Computed values

| crystal | symmetry | functional | result |
|---|---|---|---|
| monoclinic La4Ag2In5 | P2/m, monoclinic | DFT-r2SCAN | field gradient Vzz (Ag) 9.85 ×10²¹ V/m²; field gradient's asymmetry (Ag) 0.23 |
| orthorhombic Lu2FeC4 | Ibam, orthorhombic | DFT-r2SCAN | electrons per atom (filled shells, C 2p) 3.2; band centre from the Fermi level (filled shells, C 2p) -5.05 eV |
| monoclinic thallium tetrachlorogallate | P2_1/m, monoclinic | r2SCAN+rVV10 | computed least direct gap 4.83 eV; computed band gap with spin-orbit coupling 4.43 eV |
| rhombohedral Pd3IrSe8 | R-3m, rhombohedral | r2SCAN+rVV10 | states at the Fermi level per eV per atom of its element (Pd 4d) 0.11; states at the Fermi level per eV per atom of its element (Ir 5d) 0.75; states at the Fermi level per eV per atom of its element (Se 4p) 0.37 |